We ran PBE+D3 on AuCuO<sub>4</sub>F<sub>2</sub> (C2, no. 5) and found that its m<sub>e</sub>* is 0.91 m_e. We ran DFT (PBEsol) on the (110) surface of TiVMnFe (P4mm) (8.1 Å film) (remark: doubtful) and found that its mean nearest-neighbour (NN) spacing is 2.375 Å, its film thickness t from the outermost nuclear positions is 6.338 Å and its closest atom–atom distance is 2.304 Å. When a neutral missing Fe atom (VFe) (next to 8 Fe) in Mn<sub>3</sub>Fe<sub>5</sub> (Im-3m, no. 229) (Fe-rich limit, 32-atom supercell) is calculated with DFT (PBEsol), the E<sub>form</sub> is 2.68 eV. We ran DFT (PBEsol) on the (11-20) surface plane of RbO<sub>3</sub>Cl (R3m, no. 160) (6.1 Å thick film) and found that its ionisation energy is 6.48 eV. When a neutral missing N atom (VN) (site 5 of 8) in Si<sub>3</sub>Ge<sub>3</sub>N<sub>8</sub> (Pm, no. 6) (calculated in a cell of 28 atoms) is calculated with PBEsol+D3(BJ) (remark: doubtful), the total spin moment m<sub>s</sub> of the cell is 0.399 Bohr magnetons and the highest spin moment of any atom is 0.106 Bohr magnetons. We ran DFT (PBEsol) on In<sub>2</sub>Ga<sub>4</sub>P<sub>5</sub>As (Pm, no. 6) and found that its heat of formation is -0.30 eV per atom. When C substituting for N (site 4 of 4) in In3Al2GaN6 (Cm) (1 in 24) is calculated with r2SCAN meta-GGA (remark: doubtful: it includes the strain energy of another functional's geometry), the substitution energy E<sub>sub</sub> is 3.78 eV. When N substituting for O (next to 2 Fe) in Sr2FeO3Cl (P4/nmm) (8.33% N) is calculated with DFT (PBEsol), the cell length a is 3.862 Å, the unit-cell parameter c is 14.36 Å, the average distance from the dopant site to its 2 nearest neighbors is 1.867 Å and the relative variation of the volume per atom is -0.385 %. When the (010) surface plane of MnP-type cobalt arsenide (7.0 Å thick film) is calculated with DFT (PBE), the DOS within ~0.4 eV of E<sub>F</sub> is 0.874 states/eV per atom, the DOS spin polarization near E<sub>F</sub> is -12.25 % and the highest spin moment of any atom is 0.291 Bohr magnetons. When a 2D form of YCBr is calculated with DFT (PBEsol), the electron work function is 4.63 eV. When the (11-20) surface plane of MnHgSSe (P3m1, no. 156) (8.3 Å thick film) is calculated with DFT (PBEsol), the magnetic moment is 1.25 μ_B/atom. When the (010) surface of SrTaNO2 (Pmc21) (17.2 Å film) is calculated with r2SCAN meta-GGA, the ionisation energy is 5.71 eV. We ran r2SCAN meta-GGA on the (10-10) surface of Pd6GeSi2 (P-62m) (22.7 Å film) and found that its DOS within ~0.2 eV of E<sub>F</sub> is 0.204 states/eV per atom. When the (110) surface plane of zinc-blende SiGe (9.9 Å slab, dangling bonds saturated with H) is calculated with DFT (PBEsol) (remark: doubtful: it includes the strain energy of another functional's geometry), the surface formation energy with respect to the bulk and H<sub>2</sub> molecules is 0.241 J/m². We ran revPBE on the (001) surface of Fe2As (P4/nmm) (11.6 Å film) and found that its DOS within ~0.2 eV of E<sub>F</sub> is 0.882 states/eV per atom, its DOS spin polarization near E<sub>F</sub> is -37.73 % and its highest spin moment of any atom is 2.476 Bohr magnetons. When a 2D form of InGaSSe (Cm, no. 8) (1 ML) is calculated with HSE06@PBE, the computed smallest valence-to-conduction band gap at the same k-point is 2.663 eV. When Zr<sub>6</sub>C<sub>2</sub>PN (R3, no. 146) is calculated with rSCAN (remark: doubtful: it includes the strain energy of another functional's geometry), the mixing energy relative to Zr<sub>3</sub>CN and Zr<sub>3</sub>CP in the R3c structure is 15.66 meV per atom. We ran r2SCAN+rVV10 on a 2D form of HfTiGe<sub>2</sub>Te<sub>8</sub> (Cm, no. 8) (2 layers thick) and found that its ionisation energy is 4.88 eV. We ran PET-OMat-S (machine-learned potential) on Zr substituting for La (ZrLa) in LaAu (Cmcm, no. 63) (1 out of 12) and found that its substitution energy E<sub>sub</sub> is 1.19 eV. We ran r2SCAN meta-GGA on Hg substituting for Al (HgAl) (next to 8 Al, 3 Nb and 1 Ta) in TaNbAl<sub>6</sub> (C2/m, no. 12) (1 out of 18) (remark: doubtful: it includes the strain energy of another functional's geometry) and found that its substitution energy E<sub>sub</sub> is 1.40 eV. We ran DFT (PBE) on Mg substituting for In (MgIn) in In<sub>2</sub>GaAlSb<sub>4</sub> (P-42m, no. 111) (Mg doping level: 25%) and found that its cell length a is 6.377 Å, its unit-cell parameter c is 6.466 Å, its average distance from the dopant site to its 4 nearest neighbors is 2.786 Å and its relative variation of the volume per atom is -1.073 %. We ran DFT (PBEsol) on the (100) surface of Sn3Ge2 (P4/mbm) (8.0 Å film) (remark: doubtful: it includes the strain energy of another functional's geometry) and found that its surface energy per unit area is 0.57 J/m². We ran DFT (PBE) on the (100) surface plane of Ca<sub>6</sub>AuMg (C2/m, no. 12) (5.9 Å thick film) and found that its surface energy per unit area is 0.56 J/m². We ran DFT (PBE) on Li<sub>3</sub>SbSe<sub>3</sub> (R-3, no. 148) and found that its m<sub>e</sub>* is 0.69 m_e.